First-principles data

Calculations on ZrCr2SiC4 (P3m1) with MS-PBEl yield an E_f of 0.22 eV atom⁻¹.

Calculations on Ba3HfZr2Sb6 (C2/m, No. 12) with DFT (PBEsol) yield an E_f of -0.81 eV atom⁻¹.

Calculations on BePb4SSe4 (I4/m, No. 87) with DFT (PBEsol) yield an E_f of -0.43 eV atom⁻¹.

With DFT (PBEsol), we obtain for CoNi3Mn2 (P3m1) an E_f of 0.01 eV atom⁻¹.

Calculations on Ba2Pt4In3Ga (P-4m2, No. 115) with TM yield an E_f of -0.60 eV atom⁻¹.

With DFT-LDA, we obtain for YIr2GeP (I4mm, No. 107) (remark: doubtful: it includes the strain energy of another functional's geometry) an E_f of -0.90 eV atom⁻¹.

Calculations on Co6N (P-31m, No. 162) (ferromagnetic configuration) with DFT-LDA (remark: doubtful: it includes the strain energy of another functional's geometry) yield an E_f of -0.02 eV atom⁻¹.

With PET-OMat-S (machine-learned potential), we obtain for CoAsS (P2_1/c, No. 14) an E_f of -0.44 eV atom⁻¹.

With DFT-LDA, we obtain for Pd4Cu3Ge (I4/mmm, No. 139) (remark: doubtful: it includes the strain energy of another functional's geometry) an E_f of -0.27 eV atom⁻¹.

With HSE06 hybrid DFT, we obtain for Sr3Al2Sn4 (C2/m, No. 12) an E_f of -0.51 eV atom⁻¹.

With PET-OMat-S (machine-learned potential), we obtain for LiZr2Mo (P4/mmm, No. 123) an E_f of 0.09 eV atom⁻¹.

Calculations on VSn2Pt2Se10 (P-3m1, No. 164) with rev-vdW-DF2 yield an E_f of -0.39 eV atom⁻¹.

Calculations on Sc6P4SeS (C2) with DFT (PBEsol) yield an E_f of -1.71 eV atom⁻¹.

With SOGGA11, we obtain for Hf2TiBi (Cmcm, No. 63) an E_f of -0.22 eV atom⁻¹.

With OFR2, we obtain for TiCoPtAl (F-43m, No. 216) an E_f of -0.81 eV atom⁻¹.

Calculations on Ca2Sc3GaB4O14 (R3, No. 146) with HSE06 hybrid DFT (remark: doubtful: it includes the strain energy of another functional's geometry) yield an E_f of -2.98 eV atom⁻¹.

With OFR2, we obtain for PdAu2Zn5 (I4/mmm, No. 139) (remark: doubtful: it includes the strain energy of another functional's geometry) an E_f of -0.24 eV atom⁻¹.

With DFT-LDA, we obtain for PtGe4S3Te2 (I4mm, No. 107) (remark: doubtful: it includes the strain energy of another functional's geometry) an E_f of -0.08 eV atom⁻¹.

With DFT (PBEsol), we obtain for Ge3SiC2 (Cm) an E_f of 0.42 eV atom⁻¹.

With HSE06 hybrid DFT, we obtain for Mg2Zn4Se5Te (Cm, No. 8) an E_f of -0.98 eV atom⁻¹.

Calculations on C4H6Se4 (P2_1/c, No. 14) with vdW-DF2 yield an E_f of 0.10 eV atom⁻¹.

With rev-vdW-DF2, we obtain for CN2OTe2 (P212121) an E_f of 0.40 eV atom⁻¹.

Calculations on TiNiB (P-3m1, No. 164) with GAM yield an E_f of -0.48 eV atom⁻¹.

Calculations on C4H9PO4S (Pc, No. 7) with DFT-LDA (remark: doubtful: it includes the strain energy of another functional's geometry) yield an E_f of -0.63 eV atom⁻¹.